We ran PBE+D3(BJ) on Se substituting for S in cinnabar (HgS) (space group P3221) (1 in 12) and found that its lattice parameter along the a axis is 4.173 angstrom, its c is 9.529 angstrom, its doped-site bond distance d_avg, averaged over the 2 nearest neighbours is 2.523 angstrom and its relative change in volume per atom is 0.834 %.